Computed values

formula & method & remark & hopping rate per path along the step edge, at its foot, at 25 °C [s⁻¹] & hopping rate per path along the step edge, at its foot, at 100 °C [s⁻¹] & hopping rate per path along the step edge, at its foot, at 250 °C [s⁻¹] & hopping rate per path along the step edge, at its foot, at 400 °C [s⁻¹] \\
\hline
one adsorbed copper atom at a step with a triangular microfacet (B type) on the (111) surface of rhodium & transition-state theory on PBEsol & the same calculation in r2SCAN+rVV10 missed its lab check on barriers & 4600 & 260000 & 2.6e+07 & 3.3e+08 \\
single Cu adatom at a B-type step on Cu(111) with Ta in every other edge site & transition-state theory on PBEsol with r²SCAN+rVV10's prefactor & the same calculation in r2SCAN+rVV10 missed its lab check on barriers; the adatom is metastable, as it's lower once it enters or rearranges the surface; the added element's arrangement is assumed & 7.9 & 1700 & 740000 & 2.2e+07 \\
a single Ru adatom at an A step (with a square microfacet), with Ag in every third site of its edge, of Ru(0001) & transition-state theory on RPBE with PBEsol's prefactor & the same calculation in r2SCAN+rVV10 missed its lab check on barriers; the adatom is metastable, as it's lower once it enters or rearranges the surface; the added element's arrangement is assumed & 4e-13 & 4.5e-08 & 0.026 & 40 \\
homoepitaxial Mo adatom at a close-packed step of Mo(110), Ru solute atoms sitting in every other site of the step edge & transition-state theory on r²SCAN+rVV10 & this method missed its lab check on barriers; the slab's magnetism may be an artefact; the added element's arrangement is assumed & 4.0 & 920 & 460000 & 1.4e+07 \\
single Ir adatom at an A-type step on Ir(111) with Ti in every other edge site & transition-state theory on RPBE with r²SCAN+rVV10's prefactor & the same calculation in r2SCAN+rVV10 missed its lab check on barriers; the added element's arrangement is assumed & 4.9e-10 & 1.3e-05 & 1.4 & 880 \\
a single Ag adatom at a B step (with a triangular microfacet) of Co(0001) & transition-state theory on RPBE & the same calculation in r2SCAN+rVV10 missed its lab check on barriers & 1.4e+08 & 8.8e+08 & 7.2e+09 & 2.3e+10 \\